Simulation summary

unsupported (100) nanosheet comprising 6 cationic layers of orthorhombic Pca21-HfO2, polar c axis, 1×2 surface cell (51 Å²), unpassivated, 2 Sc_Hf + 1 V_O per cell, Sc in the surface cation layer | one-shot HSE06 on r2SCAN+rVV10 orbitals and geometries (remark: the same calculation in r2SCAN+rVV10 missed its lab check; the doped film is only metastable with the dopants in the middle; includes a rearrangement of a face with the dopants in the middle) | Sc dopant segregation energy from the center of the film (negative favors segregation) -0.596 eV per Sc